{"formula": "the reaction H2O* → OH* + H* on Mo(110) precovered with 6.2 Br per nm²", "case": "1.12 nm² cell", "xc": "harmonic transition-state theory on optB88-vdW//rev-vdW-DF2", "remark": "the same calculation in rev-vdW-DF2 missed its lab check on clean surfaces' barriers; any barrier to entering the layer is left out", "common logarithm of the reaction probability per surface collision from the gas phase at 300 °C, layer blocking not included": -1.4}